SrNiF5 in C2/c by r2SCAN+U -> net magnetic moment μ 0.00 μB/atom
Li4CoAlO6 in C2 by r2SCAN+U -> net magnetic moment μ 0.00 μB/atom
Ti2VCo in P4/mmm by r2SCAN meta-GGA -> net magnetic moment μ 0.00 μB/atom
EuLu2Se3 in P-3m1 by r2SCAN meta-GGA -> net magnetic moment μ 0.00 μB/atom
KHgRuBr6 in P312 by r2SCAN+rVV10 -> net magnetic moment μ 0.00 μB/atom
MgCo5(P2O7)4 in P-1 by r2SCAN+U -> net magnetic moment μ 0.00 μB/atom
HgFeO3 in P2_1/m by r2SCAN+U+rVV10 -> net magnetic moment μ 0.00 μB/atom
Fe5Ni2Pt in I4/mmm by r2SCAN meta-GGA -> net magnetic moment μ 2.06 μB/atom
TiFePt2 in I4/mmm by r2SCAN meta-GGA -> net magnetic moment μ 0.67 μB/atom
HgPuO4 in P2_1/c by r2SCAN meta-GGA -> net magnetic moment μ 0.33 μB/atom
GdWN3 in P21/m by r2SCAN meta-GGA -> net magnetic moment μ 0.00 μB/atom
EuPdSi3 in I4mm by r2SCAN meta-GGA -> net magnetic moment μ 0.00 μB/atom